Simulation summary

At the PBEsol level, intermetallic LaAu2AgZn2 (P-3m1, No. 164) shows a resistivity times mean free path, ρλ (in the basal plane) of 10.76 10⁻¹⁶ Ω m², a Poisson's ratio (Hill average) of 0.369, a longitudinal speed of sound in a polycrystal of 3.504 km/s, a transverse speed of sound in a polycrystal of 1.598 km/s and an elastic Debye temperature of 199.4 K.
At the PBEsol level, the calcium zinc tin nitride Ca2ZnSnN (P4/mmm, No. 123) shows a resistivity times mean free path, ρλ (in the basal plane) of 36.15 10⁻¹⁶ Ω m², a resistivity times mean free path, ρλ (along c) of 13.02 10⁻¹⁶ Ω m², a Poisson's ratio (Hill average) of 0.244, a longitudinal speed of sound in a polycrystal of 4.959 km/s, a transverse speed of sound in a polycrystal of 2.885 km/s and an elastic Debye temperature of 351.7 K.
At the r2SCAN level, intermetallic ScCu2 (P6/mmm, No. 191) shows a resistivity times mean free path, ρλ (in the basal plane) of 7.519 10⁻¹⁶ Ω m² and a resistivity times mean free path, ρλ (along c) of 15.05 10⁻¹⁶ Ω m².
At the PBEsol level, AgCuAl2 (I4/mmm) (on the lattice of AgCuZn2) shows a resistivity times mean free path, ρλ (in the basal plane) of 8.184 10⁻¹⁶ Ω m² and a resistivity times mean free path, ρλ (along c) of 7.815 10⁻¹⁶ Ω m².
At the r2SCAN level, intermetallic LaAg2 (I4/mmm, No. 139) shows a resistivity times mean free path, ρλ (in the basal plane) of 13.54 10⁻¹⁶ Ω m² and a resistivity times mean free path, ρλ (along c) of 15.57 10⁻¹⁶ Ω m².
At the BEEF-vdW level, intermetallic Ni2CuIn (I-4m2, No. 119) shows a resistivity times mean free path, ρλ (in the basal plane) of 9.731 10⁻¹⁶ Ω m² and a resistivity times mean free path, ρλ (along c) of 7.351 10⁻¹⁶ Ω m².
According to PBEsol, intermetallic SrCa4Mg (P4/mmm, No. 123) has a resistivity times mean free path, ρλ (in the basal plane) of 15.87 10⁻¹⁶ Ω m², a resistivity times mean free path, ρλ (along c) of 20.94 10⁻¹⁶ Ω m², a Poisson's ratio (Hill average) of 0.320, a longitudinal speed of sound in a polycrystal of 3.844 km/s, a transverse speed of sound in a polycrystal of 1.978 km/s and an elastic Debye temperature of 194.4 K.
At the r2SCAN level, intermetallic Hf2ZnGa (P4/mmm, No. 123) shows a resistivity times mean free path, ρλ (in the basal plane) of 9.047 10⁻¹⁶ Ω m².
At the PBEsol level, intermetallic VW (P4/nmm, No. 129) shows a resistivity times mean free path, ρλ (in the basal plane) of 6.080 10⁻¹⁶ Ω m² and a resistivity times mean free path, ρλ (along c) of 6.431 10⁻¹⁶ Ω m².
According to r2SCAN, the copper germanide Cu3Ge (I4/mmm, No. 139) has a resistivity times mean free path, ρλ (in the basal plane) of 8.551 10⁻¹⁶ Ω m², a resistivity times mean free path, ρλ (along c) of 10.51 10⁻¹⁶ Ω m² and an energy relative to the Pm-3m structure of 0.90 meV/atom.
According to r2SCAN, intermetallic BaAuNiGa (R3m, No. 160) has a resistivity times mean free path, ρλ (in the basal plane) of 11.21 10⁻¹⁶ Ω m² and a resistivity times mean free path, ρλ (along c) of 30.06 10⁻¹⁶ Ω m².
At the r2SCAN level, hcp In (P63/mmc, No. 194) shows a resistivity times mean free path, ρλ (in the basal plane) of 8.014 10⁻¹⁶ Ω m² and a resistivity times mean free path, ρλ (along c) of 6.396 10⁻¹⁶ Ω m².
At the PBEsol level, intermetallic Rh2PdAl3 (P4/mmm, No. 123) (remark: doubtful) shows a resistivity times mean free path, ρλ (in the basal plane) of 16.89 10⁻¹⁶ Ω m².
At the PBEsol level, the calcium copper silicide Ca2Cu3Si (R-3m, No. 166) shows a resistivity times mean free path, ρλ (in the basal plane) of 15.80 10⁻¹⁶ Ω m², a resistivity times mean free path, ρλ (along c) of 9.818 10⁻¹⁶ Ω m², a Poisson's ratio (Hill average) of 0.278, a longitudinal speed of sound in a polycrystal of 5.214 km/s, a transverse speed of sound in a polycrystal of 2.890 km/s and an elastic Debye temperature of 376.0 K.
According to optPBE-vdW, intermetallic WRh2Al (I4/mmm, No. 139) (on the lattice of TaRh2Al) has a resistivity times mean free path, ρλ (in the basal plane) of 8.054 10⁻¹⁶ Ω m² and a resistivity times mean free path, ρλ (along c) of 9.336 10⁻¹⁶ Ω m².
According to r2SCAN, the zirconium zinc silicide ZrZn2Si (P4/mmm, No. 123) has a resistivity times mean free path, ρλ (in the basal plane) of 13.03 10⁻¹⁶ Ω m² and a resistivity times mean free path, ρλ (along c) of 17.09 10⁻¹⁶ Ω m².